Calculated properties

1. the aqueous oxidation of the Si-Si bond of SiH2-Si on an edge of a ten-atom cage cut from silicon and capped with H, as on a (100) face (a cluster model of silicon) by ClO⁻, 3 further explicit waters, etchant at 1 mol/L, multistep oxidation: PBE0-D3(BJ)/SMD//B3LYP-D4 (remark: this method missed its lab check) ΔGRC relative to isolated reactants (T = 25 °C) 44.1 kJ/mol, Gibbs free energy of the first transition state (Si-O bond formation) relative to the separated reactants at 25 °C 47.7 kJ/mol, G(adduct intermediate) − G(separated reactants) at 25 °C 39.5 kJ/mol, Gibbs energy of the second transition state relative to the separated reactants (Si-O forms, Si-Si breaks and O-Cl breaks, 25 °C) 52.8 kJ/mol, ΔG of the product complex vs. separated reactants (25 °C) -390.5 kJ/mol
2. amorphous Ga2O3, Ga atom (bonded to 5 O; 3.56 Å from the defect) at an O vacancy holding one H (charge -1; as H on metal; the missing O was bonded to 3 Ga; nearest metals Ga at 1.6 Å, Ga at 1.9 Å, Ga at 2.1 Å, Ga at 3.2 Å and Ga at 3.4 Å): HSE06 on r2SCAN geometries (remark: such values missed their lab check; a learned potential made the glass; metals trap two of the electrons) ⁷¹Ga quadrupole coupling C_Q (eQV_zz/h) 9.6 MHz
3. Si2CN4 in Aea2, Re on Si's site: r2SCAN (remark: the spin is unsure) local magnetic moment on the Re atom in charge state +1, within its PAW sphere 1.46 μB, local magnetic moment on the Re atom in charge state 0, within its PAW sphere 0.74 μB, local magnetic moment on the Re atom in charge state -2, within its PAW sphere 0.76 μB
4. β-Si3N4(0001) with 6.0 OH and 6.0 NH per nm², reaction O-H* + WF6 → O-WF5* + HF (first ligand exchange), 1.50 nm² cell: RPBE//r2SCAN+rVV10 (remark: not checked against measurements) energy of reaction ΔEr (reactants and products both separated) 0.40 eV, overall reaction energy at the most favourable site found (isolated reactants → isolated products) 0.31 eV, reaction energy from isolated reactants to adsorbed products (before desorption) 0.86 eV, desorption energy of the gaseous byproduct -0.47 eV
5. cubic ordered Ga₀.₇₅Al₀.₂₅P in P-43m, Ce incorporated on the Al sublattice (Ce_Al), atomically ordered alloy: G0W0 from r2SCAN + r2SCAN relaxation energies (remark: less sure for a partly filled d or f shell; a doubtful quasiparticle; not converged with the cell's size; not checked against measurements) (1+/0) thermodynamic transition level above the valence band edge 0.73 eV
6. reaction Co(CF₃)(CO)₄⁺(g) → Co(CF₃)(CO)₃(g) + CO⁺(g): ωB97M-V//ωB97X-D3(BJ) (remark: not checked against measurements; the double hybrid and the other functionals disagree; a ground state's spin is unsure) D(0 K) 7.50 eV
7. orthorhombic HfO₂ in Pca2₁, Al–Ta complex (Al_Hf–Ta_Hf), charge +1, spin 1/2, about C1 symmetry, nucleus: O with 1 Al at 1.96 Å and 2 Hf at 2.04 to 2.17 Å, 2.4 Å from the atom with the most spin: HSE06 (remark: the electron may be partly the host's own) ¹⁷O A-tensor eigenvalue of smallest magnitude -4.12 MHz, ¹⁷O principal hyperfine coupling constant (middle by magnitude) -4.65 MHz, ¹⁷O HFC principal value Aii (greatest in magnitude) -80.2 MHz, core-polarization contribution to the ¹⁷O isotropic hyperfine coupling constant 21.3 MHz
8. Ge(111), with one H on each top Ge atom, etch step (*Ge)SiF3 + HF(g) + H2O(g) → *GeH + H2O(g) + SiF4(g) (HF breaking the last Si-Ge back bond, with H2O as the proton's relay), 1.25 nm² cell: r2SCAN+rVV10 (remark: this method missed its lab check on barriers; other bonds change too) intrinsic activation barrier (referenced to the adsorbed reactants) 1.00 eV, TS energy relative to isolated reactants 0.14 eV, Ea,rev (from adsorbed products) 1.71 eV